Task: estimate the LAK with a full core hole on r2SCAN geometries result for an O atom (neighbours Ga at 1.82 Å (which has 5 O), Ga at 1.85 Å (4 O), In at 2.30 Å (6 O), In at 2.62 Å (6 O)) in melt-quenched amorphous InGaZnO₄ (quench rate 270 K/ps) (defect-free quenched configuration #2, spectral broadening 1 eV, measured ZnO peak used as the energy calibration standard) (remark: not checked against measurements; a learned potential made the glass).
Answer: peak cross-section of the O K-edge absorption (the only peak) 1.00 Mb

Task: estimate the r2SCAN with half a core hole result for an O atom (of a hydroxyl; neighbours In at 2.18 Å (which has 6 O), In at 2.22 Å (6 O), In at 2.38 Å (7 O); H at 0.980 Å; 0.98 Å from the defect) at interstitial H (charge +1; as a hydroxyl; nearest metals In at 2.6 Å, In at 2.7 Å, In at 2.7 Å, In at 3.0 Å and Ga at 3.0 Å) in amorphous InGaO_x (In/Ga = 1/1) (broadening of 1 eV, energy axis shifted so the ZnO peak matches experiment) (remark: not checked against measurements; a learned potential made the glass; includes a lasting rearrangement of the glass).
Answer: peak cross-section of the O K-edge absorption (1st of 2 peaks) 0.91 Mb and peak cross-section of the O K-edge absorption (2nd of 2 peaks) 1.67 Mb